Simulation summary

[transition-state theory on ωB97M-V//r2SCAN+rVV10] fluorine-functionalized amorphous SiO₂ at a coverage of 4.1 F/nm², reaction BuSH → SBu* + H* (by S-H scission, opening one of the surface's Si-O bonds; BuSH = butanethiol), 1.45 nm² cell, gas at 10 Pa (remark: r2SCAN+rVV10 missed its lab check on sticking probabilities; an unconfirmed saddle; one patch of a glass that a learned potential made; the product can fall back, so it assumes a further step that takes 1 s; the slab has a lower form; with estimated vibrations): common logarithm of the net per-site reaction rate in s⁻¹ at 150 °C, competition from other reactions ignored = -15.2, common logarithm of the net per-site reaction rate in s⁻¹ at 250 °C, competition from other reactions ignored = -12.8, common logarithm of the net per-site reaction rate in s⁻¹ at 350 °C, competition from other reactions ignored = -12.7, common logarithm of the net per-site reaction rate in s⁻¹ at 450 °C, competition from other reactions ignored = -12.7
[transition-state theory on optB88-vdW//r2SCAN+rVV10] bare Ru(0001), reaction TaCl5 → TaCl4* + Cl*, 1.01 nm² cell, gas at 10 Pa (remark: r2SCAN+rVV10 missed its lab check on sticking probabilities): common logarithm of the net per-site reaction rate in s⁻¹ at 150 °C, competition from other reactions ignored = 4.1, common logarithm of the net per-site reaction rate in s⁻¹ at 250 °C, competition from other reactions ignored = 4.1, common logarithm of the net per-site reaction rate in s⁻¹ at 350 °C, competition from other reactions ignored = 4.0, common logarithm of the net per-site reaction rate in s⁻¹ at 450 °C, competition from other reactions ignored = 3.9
[transition-state theory on optB88-vdW//r2SCAN+rVV10] clean W(110), reaction HfCp(OMe)3 → HfC8H12O3* + H* + H* (in which further bonds part too; HfCp(OMe)3 = (cyclopentadienyl)trimethoxohafnium), 1.13 nm² cell, gas at 10 Pa (remark: r2SCAN+rVV10 missed its lab check on sticking probabilities; other bonds change too; with estimated vibrations): common logarithm of the net per-site reaction rate in s⁻¹ at 150 °C, competition from other reactions ignored = 3.8, common logarithm of the net per-site reaction rate in s⁻¹ at 250 °C, competition from other reactions ignored = 4.1, common logarithm of the net per-site reaction rate in s⁻¹ at 350 °C, competition from other reactions ignored = 4.1, common logarithm of the net per-site reaction rate in s⁻¹ at 450 °C, competition from other reactions ignored = 4.0
[transition-state theory on r2SCAN+rVV10] a-Si₃N₄ slab terminated by NH₂ (4.3 nm⁻²) and NH (4.3 nm⁻²), reaction [C2H3O2]* + MoO2Cl2 → Cl* + [C2H3O2]MoO2Cl at a full inhibitor layer of acetic acid (bound by AcOH + NH2* → C2H3O2* + NH3; 4.3 per nm²), less one molecule per cell,, 1.16 nm² cell, gas at 10 Pa (remark: not checked against measurements; from a constrained structure, not a true saddle; its edge-sharing tetrahedra may be unusually reactive; one patch of a glass that a learned potential made; the slab has a lower form; with estimated vibrations): common logarithm of the net per-site reaction rate in s⁻¹ at 250 °C, competition from other reactions ignored = -6.7, common logarithm of the net per-site reaction rate in s⁻¹ at 400 °C, competition from other reactions ignored = -5.3, common logarithm of the net per-site reaction rate in s⁻¹ at 550 °C, competition from other reactions ignored = -4.4
[transition-state theory on optB88-vdW//r2SCAN+rVV10] a-Al₂O₃ (7.2 OH/nm²), reaction O-H* + Mo(MeCp)(CO)2(NO) → O-Mo(CO)2(NO)* + MeCpH (Mo(MeCp)(CO)2(NO) = dicarbonyl(methylcyclopentadienyl)(nitrosyl)molybdenum) at a full inhibitor layer of bis(dimethylamino)dimethylsilane (bound by SiMe2(NMe2)2 + H* → SiC4H12N* + C2H7N; 1.8 per nm²), less one molecule per cell,, 1.11 nm² cell, gas at 10 Pa (remark: not checked against measurements; one patch of a glass that a learned potential made; the slab has a lower form; with estimated vibrations): common logarithm of the net per-site reaction rate in s⁻¹ at 150 °C, competition from other reactions ignored = -5.1, common logarithm of the net per-site reaction rate in s⁻¹ at 250 °C, competition from other reactions ignored = -4.6, common logarithm of the net per-site reaction rate in s⁻¹ at 350 °C, competition from other reactions ignored = -4.2